We ran HSE06 on AcTeI (space group P21/c, #14) and found that its calculated least direct gap is 2.66 eV.

We ran HSE06 on InAgTeSe (space group I212121, #24) and found that its calculated least direct gap is 0.93 eV.